| compound | symmetry | system | theory | remark | result |
|---|---|---|---|---|---|
| InNbO4 | #115 | - | LDA | - | hole mass (harmonic mean over directions) 1.552 m_e |
| H2SeO4 | #19 | under uniaxial strain of -0.5% in the [010] direction | r²SCAN+rVV10 | doubtful | hole mass (harmonic mean over directions) 4.468 m_e |
| α-MoO3 | - | [010]–[100] shear strain: +5.4% | LDA | - | hole mass (harmonic mean over directions) 1.596 m_e; energy relative to the unstrained cell 4.821 meV/atom; shear stress 2.416 GPa |
| SnSiO4 | #7 | (001) plane strained biaxially by -1% | LDA | doubtful | hole mass (harmonic mean over directions) 2.350 m_e |
| LaYAl2O6 | #155 | -2.4% equibiaxial strain in (0001), other strain components zero | PBE | - | hole mass (harmonic mean over directions) 1.661 m_e; mean in-plane stress, positive in tension -12.95 GPa |
| TlF | - | free-standing 2D crystal | vdW-DF-cx | - | hole mass (harmonic mean over directions) 1.000 m_e |
| GeSi2O6 | #5 | -4.5% equibiaxial strain in (001), other strain components zero | PBEsol | doubtful | hole mass (harmonic mean over directions) 2.464 m_e |
| Zn4GeSiO8 | #82 | - | PBEsol | doubtful | hole mass (harmonic mean over directions) 2.801 m_e |
| Ba2TiSnO6 | Pmm2 | at 6 GPa | revPBE | doubtful | hole mass (harmonic mean over directions) 1.121 m_e |
| MgZn2O3 | #8 | (100) plane strained biaxially by +2.4% | r2SCAN | - | hole mass (harmonic mean over directions) 0.819 m_e; energy relative to the unstrained cell 8.068 meV/atom; mean in-plane stress, positive in tension 4.617 GPa |
| Ge2Ga2O5 | P-3m1 | at 1.5 GPa | rev-vdW-DF2 | - | hole mass (harmonic mean over directions) 1.014 m_e |
| Sc2LaAlO6 | #146 | with the lattice vectors of Sc2InAlO6 | MS2 | - | hole mass (harmonic mean over directions) 1.745 m_e |
| In5Al2N7 | C2 | +1.6% biaxial strain in the (001) plane | PBEsol | - | hole mass (harmonic mean over directions) 0.170 m_e; energy relative to the unstrained cell 4.632 meV/atom; mean in-plane stress, positive in tension 3.406 GPa |
| Sn2PtS5Se | Cm | - | LDA | - | hole mass (harmonic mean over directions) 0.414 m_e |
| GdFeO3-type BaZrS3 | - | (010) plane strained biaxially by -3% | PBEsol | - | hole mass (harmonic mean over directions) 0.431 m_e; energy relative to the unstrained cell 18.11 meV/atom; mean in-plane stress, positive in tension -3.626 GPa |
| Ge3Si11 | #160 | under uniaxial strain of +1% in the [0001] direction, other dimensions fixed | PBEsol | doubtful: the gap is so narrow that the bands may be inverted | hole mass (harmonic mean over directions) 0.181 m_e |
| GaSe | - | free-standing 2D crystal, with the lattice vectors of GaTe | GLLB-SC | - | hole mass (harmonic mean over directions) 3.125 m_e |
| AlGaAs2 | P3m1 | - | RPBE | - | hole mass (harmonic mean over directions) 0.140 m_e |
| α-WO3 | #129 | (001) plane strained biaxially by -1% | r2SCAN | doubtful | hole mass (harmonic mean over directions) 1.583 m_e |
| LaNbO4 | #115 | - | PBEsol | - | hole mass (harmonic mean over directions) 8.442 m_e |
| AuScO2 | #166 | - | r2SCAN | - | hole mass (harmonic mean over directions) 0.436 m_e |
| CdIn2Se4 | P-42m | +1% biaxial strain in the (001) plane, other dimensions held | LDA | - | hole mass (harmonic mean over directions) 0.740 m_e |
| PdP2 | #15 | - | PBEsol | doubtful: the gap is so narrow that the bands may be inverted | hole mass (harmonic mean over directions) 0.887 m_e |
| Hf2TiSnS8 | #8 | - | PBE+D3(BJ) | - | hole mass (harmonic mean over directions) 0.643 m_e |
| SnPbSi2O8 | Imm2 | - | WC | - | hole mass (harmonic mean over directions) 1.510 m_e |
| Ga2Al3As5 | #119 | - | PBE | - | hole mass (harmonic mean over directions) 0.157 m_e |
| TaVNb2O10 | #8 | pressurized to 10 GPa | vdW-DF-cx | - | hole mass (harmonic mean over directions) 1.814 m_e |
| YInGa2O6 | R3 | - | LDA | doubtful | hole mass (harmonic mean over directions) 3.008 m_e |
| Cd5HgS2Se4 | #156 | - | PBE | doubtful: the gap is so narrow that the bands may be inverted | hole mass (harmonic mean over directions) 0.117 m_e |
| LiCu4BiO4 | #5 | -1.5% equibiaxial strain in (001), other strain components zero | PBEsol | - | hole mass (harmonic mean over directions) 1.552 m_e; energy relative to the unstrained cell 3.009 meV/atom; mean in-plane stress, positive in tension -2.117 GPa |
| SiO2 | P6222 | -1% biaxial strain in the (0001) plane | PBE+D3(BJ) | doubtful | hole mass (harmonic mean over directions) 2.357 m_e |
| SbAlO3 | #99 | with the lattice vectors of SbFeO3 | rev-vdW-DF2 | - | hole mass (harmonic mean over directions) 0.576 m_e |